DFT results

| Formula | Space group | System | Method | Remark | Result |
|---|---|---|---|---|---|
| Si3H8* → SiH3SiH2* + SiH3* on F-precovered, Si-terminated Mo3Si(110) (14.8 F/nm²) | - | 1.35 nm² cell | harmonic transition-state theory on r2SCAN+rVV10//rev-vdW-DF2 | the same calculation in rev-vdW-DF2 missed its lab check on clean surfaces' barriers; the surface itself rearranges; the layer rearranges into a lower form than its reference; it may split as it lands; the layer has a lower arrangement that the search missed; counts from the reactant's rearranged layer; the top may be too high, as its layer is in a higher form than the reactant's; may include a further rebuilding of the surface; the barrier may be too low, as DFT didn't follow the whole path; an earlier saddle may be higher | log10(k_1/s⁻¹), forward step, T = 200 °C -21.5; log10(k_1/s⁻¹), forward step, T = 300 °C -15.9; log10(k_1/s⁻¹), forward step, T = 400 °C -12.0 |
| α-cristobalite SiO2(101) with 4.9 single silanols per nm² | - | band of the rock of CH3 bonded to Hf (mixed with the motion of the slab's own bonds; 3 modes per cell) at the reacting site after the step O-H* + Hf(MeCp)2Me(OMe) → O-Hf(MeCp)Me(OMe)* + MeCpH, 1.6 nm² cell | PBEsol | not checked against measurements; the product may have lower forms; less sure, as it couples to atoms that were held; rough, from few k-points | absolute IR intensity A per cell (E ∥ surface, both directions summed) 51 km/mol |
| MgO (magnesium monoxide) | - | boron-lithium pair (B_Mg–Li_Mg), charge 0 | r²SCAN | - | average partial charge from Bader analysis of 2 oxygen atoms 1.4 Å away from the defect center -1.66 e; O Bader charge (one atom, 2.2 Å from the defect center) -1.65 e; O Bader charge (one atom, 2.4 Å from the defect center) -1.67 e; average partial charge from Bader analysis of 2 magnesium atoms 2.5 Å away from the defect center 1.66 e; O Bader charge (one atom, 2.6 Å from the defect center) -1.66 e; average partial charge from Bader analysis of 2 oxygen atoms 2.9 Å away from the defect center -1.66 e |
| oxygen vacancy in amorphous mixed In–Ge oxide, metal ratio In:Ge = 5:1 | - | mean over 10 sites with 4 In around the O site | HSE06 | a learned potential made the glass; not checked against measurements | lowest single-hop migration barrier of the vacancy in charge state +2 0.54 eV |
| bare Co(0001) | - | ordered monolayer of the sulfonic acid C6H6O3S (R-SO3H → RSO3* + ½ H2, R = phenyl), 3.17 molecules per nm², 1 per cell | optB88-vdW on rev-vdW-DF2 geometries | not checked against measurements | average reaction energy per adsorbate (uncoated surface and gas as reference, negative = favourable) -1.84 eV |
| P42/nmc-phase Hf0.5Zr0.5O2 whose cation sites are 18.8% Eu and whose O sites are 4.69% vacant, the vacancies compensating the dopant | - | stress-free, one quasi-random Hf13Zr13Eu6O61 cell | HSE06 on r2SCAN+rVV10 geometries | not checked against measurements; the tetragonal cell is distorted, and is tetragonal only on average; nearer to cubic than to tetragonal; 4f levels left out | calculated bandgap (counting any defect levels) 5.56 eV |
| C (carbon) | #227 | (311) facet, 18.2 Å slab, cut between atomic planes 0.80 Å apart, reconstructed in a cell of 4.36 × 5.03 Å at 107° | r²SCAN | on a k-mesh that may miss the band edges | calculated energy gap of the slab with surface states taken into account 1.98 eV |
| rutile GeO2 | P42/mnm | Pt on Ge's site, in its lowest form at each charge | DD-r2SCAN | not checked against measurements | relaxation volume ΔV_rel of the +1 charge state, Fermi energy at the valence band edge 4.3 Å³; relaxation volume in charge state +1 with the Fermi level at the conduction band minimum 12.7 Å³ |
| polar o-Hf0.5Zr0.5O2 co-doped on the cation sublattice with Ba (3.12%) and Ta (6.25%) | - | stress-free, one quasi-random Zr15Hf14Ta2BaO64 cell | PBEsol | not checked against measurements | arithmetic mean of the Voigt and Reuss bulk moduli 200 GPa; Hill-averaged shear modulus 101 GPa |
| vitreous SnO2 | - | reaction Sn-O + HCl → Sn-Cl + H-O of one molecule with one Sn-O bond, lowest found in a search over such bonds | r2SCAN on r2SCAN+rVV10 geometries | the same calculation in r2SCAN+rVV10 missed its lab check on reaction energies; a learned potential made the glass; the search is unsure in glasses with a metal; the attacked bond doesn't fully break | ΔE_r with respect to the isolated gas molecule and the empty glass host (exothermic if < 0) -0.12 eV |
| AuAl2 (gold dialuminide) | #225 | isolated 1.7 nm thick (100) slab, 11 atomic layers, both faces Al-terminated, 300 K, current along [001] | PBEsol on rescaled r2SCAN geometries | not checked against measurements | G_ball/W 17.3 G₀/nm; ballistic conductance normalised to cross-sectional area 0.791 ×10¹⁵ S/m²; ballistic conductance per area normalized to the bulk value 1.07; σ/σ_bulk (same constant τ) 0.824 |
| Ta2C | P-3m1 | Zr on Ta's site | r²SCAN | not checked against measurements | dissolution energy of Zr with elemental bulk Zr and Ta as reference states 0.16 eV |